Compound	Symmetry	Method	Result
As2 Po4 Sn1	R-3m	r²SCAN+rVV10	imaginary part of the interband dielectric function at 0.5 eV 130; imaginary part of the interband dielectric function at 0.75 eV 176; imaginary part of the interband dielectric function at 1 eV 172; imaginary part of the interband dielectric function at 1.25 eV 93; imaginary part of the interband dielectric function at 1.5 eV 71; imaginary part of the interband dielectric function at 2 eV 22
SrSi6	Cmcm	r²SCAN	imaginary part of the interband dielectric function at 0.5 eV 28; imaginary part of the interband dielectric function at 0.75 eV 14; imaginary part of the interband dielectric function at 1 eV 11; imaginary part of the interband dielectric function at 1.25 eV 6.5; imaginary part of the interband dielectric function at 1.5 eV 6.8; imaginary part of the interband dielectric function at 2 eV 10
Zr8NbBi2	C2/m	r²SCAN	imaginary part of the interband dielectric function at 0.5 eV 78; imaginary part of the interband dielectric function at 0.75 eV 59; imaginary part of the interband dielectric function at 1 eV 46; imaginary part of the interband dielectric function at 1.25 eV 39; imaginary part of the interband dielectric function at 1.5 eV 31; imaginary part of the interband dielectric function at 2 eV 24
Ag2 Cd1 Mg1	Fm-3m	r²SCAN	imaginary part of the interband dielectric function at 0.5 eV 32; imaginary part of the interband dielectric function at 0.75 eV 6.6; imaginary part of the interband dielectric function at 1 eV 2.5; imaginary part of the interband dielectric function at 1.25 eV 1.3; imaginary part of the interband dielectric function at 1.5 eV 0.76; imaginary part of the interband dielectric function at 2 eV 3.8
Ba3 Ir1 Zn1	P2₁/m	r²SCAN+rVV10	imaginary part of the interband dielectric function at 0.5 eV 41; imaginary part of the interband dielectric function at 0.75 eV 35; imaginary part of the interband dielectric function at 1 eV 20; imaginary part of the interband dielectric function at 1.25 eV 14; imaginary part of the interband dielectric function at 1.5 eV 14; imaginary part of the interband dielectric function at 2 eV 12
Au6 In1 Zr2	C2/m	r²SCAN	imaginary part of the interband dielectric function at 0.5 eV 48; imaginary part of the interband dielectric function at 0.75 eV 40; imaginary part of the interband dielectric function at 1 eV 32; imaginary part of the interband dielectric function at 1.25 eV 27; imaginary part of the interband dielectric function at 1.5 eV 28; imaginary part of the interband dielectric function at 2 eV 22
In1 Rh2 Si1	Cmcm	r²SCAN	imaginary part of the interband dielectric function at 0.5 eV 43; imaginary part of the interband dielectric function at 0.75 eV 31; imaginary part of the interband dielectric function at 1 eV 28; imaginary part of the interband dielectric function at 1.25 eV 18; imaginary part of the interband dielectric function at 1.5 eV 15; imaginary part of the interband dielectric function at 2 eV 15
Ti5Nb5Ge6	Amm2	r²SCAN	imaginary part of the interband dielectric function at 0.5 eV 75; imaginary part of the interband dielectric function at 0.75 eV 40; imaginary part of the interband dielectric function at 1 eV 31; imaginary part of the interband dielectric function at 1.25 eV 27; imaginary part of the interband dielectric function at 1.5 eV 24; imaginary part of the interband dielectric function at 2 eV 23
Pd1 Pt9 Sb2	P4/mmm	r²SCAN	imaginary part of the interband dielectric function at 0.5 eV 57; imaginary part of the interband dielectric function at 0.75 eV 48; imaginary part of the interband dielectric function at 1 eV 59; imaginary part of the interband dielectric function at 1.25 eV 62; imaginary part of the interband dielectric function at 1.5 eV 51; imaginary part of the interband dielectric function at 2 eV 27
Cu1 Ni3 Sc2	P6₃/mmc	r²SCAN	imaginary part of the interband dielectric function at 3 eV 11; imaginary part of the interband dielectric function at 5 eV 7.5
Al6 Ga2 Pt1	Immm	r²SCAN	imaginary part of the interband dielectric function at 0.5 eV 45; imaginary part of the interband dielectric function at 0.75 eV 24; imaginary part of the interband dielectric function at 1 eV 16; imaginary part of the interband dielectric function at 1.25 eV 18; imaginary part of the interband dielectric function at 1.5 eV 16; imaginary part of the interband dielectric function at 2 eV 22
BaSr2Cd4	Immm	r²SCAN	imaginary part of the interband dielectric function at 0.5 eV 80; imaginary part of the interband dielectric function at 0.75 eV 45; imaginary part of the interband dielectric function at 1 eV 27; imaginary part of the interband dielectric function at 1.25 eV 21; imaginary part of the interband dielectric function at 1.5 eV 16; imaginary part of the interband dielectric function at 2 eV 7.4
Ga1 Nb1 Zr2	P4/mmm	r²SCAN	imaginary part of the interband dielectric function at 3 eV 18; imaginary part of the interband dielectric function at 5 eV 7.9
EuFe4P12	Im-3	r²SCAN	imaginary part of the interband dielectric function at 3 eV 18; imaginary part of the interband dielectric function at 5 eV 19
Al4 Au1 Ba2 Zn3	P-4m2	r²SCAN	imaginary part of the interband dielectric function at 0.5 eV 50; imaginary part of the interband dielectric function at 0.75 eV 28; imaginary part of the interband dielectric function at 1 eV 23; imaginary part of the interband dielectric function at 1.25 eV 21; imaginary part of the interband dielectric function at 1.5 eV 19; imaginary part of the interband dielectric function at 2 eV 20
Nb1 Sb1 Sc1	Pnma	r²SCAN	imaginary part of the interband dielectric function at 3 eV 15; imaginary part of the interband dielectric function at 5 eV 9.0
Ir2 Y3 Zn1	P4/mmm	r²SCAN	imaginary part of the interband dielectric function at 3 eV 9.7; imaginary part of the interband dielectric function at 5 eV 11
In3 Pt12 Zn1	P4/mmm	r²SCAN	imaginary part of the interband dielectric function at 0.5 eV 29; imaginary part of the interband dielectric function at 0.75 eV 31; imaginary part of the interband dielectric function at 1 eV 31; imaginary part of the interband dielectric function at 1.25 eV 25; imaginary part of the interband dielectric function at 1.5 eV 26; imaginary part of the interband dielectric function at 2 eV 43
Heusler Ru₂NbGa	Fm-3m	r²SCAN	imaginary part of the interband dielectric function at 3 eV 49; imaginary part of the interband dielectric function at 5 eV 15
Ir1 Pt5 Sc6	Cmmm	r²SCAN	imaginary part of the interband dielectric function at 0.5 eV 29; imaginary part of the interband dielectric function at 0.75 eV 14; imaginary part of the interband dielectric function at 1 eV 11; imaginary part of the interband dielectric function at 1.25 eV 7.1; imaginary part of the interband dielectric function at 1.5 eV 6.5; imaginary part of the interband dielectric function at 2 eV 6.8
Ca2 Cu3 Ga4 Pt1	P-4m2	r²SCAN	imaginary part of the interband dielectric function at 0.5 eV 75; imaginary part of the interband dielectric function at 0.75 eV 74; imaginary part of the interband dielectric function at 1 eV 37; imaginary part of the interband dielectric function at 1.25 eV 26; imaginary part of the interband dielectric function at 1.5 eV 20; imaginary part of the interband dielectric function at 2 eV 13
Ge4 Ir1 Pt2	C2/m	r²SCAN	imaginary part of the interband dielectric function at 3 eV 15; imaginary part of the interband dielectric function at 5 eV 13
CrRuPt2	P4/mmm	r²SCAN	imaginary part of the interband dielectric function at 0.5 eV 98; imaginary part of the interband dielectric function at 0.75 eV 64; imaginary part of the interband dielectric function at 1 eV 46; imaginary part of the interband dielectric function at 1.25 eV 42; imaginary part of the interband dielectric function at 1.5 eV 36; imaginary part of the interband dielectric function at 2 eV 31
Au5 Ge1 Mg2	Cmmm	r²SCAN	imaginary part of the interband dielectric function at 3 eV 7.1; imaginary part of the interband dielectric function at 5 eV 4.4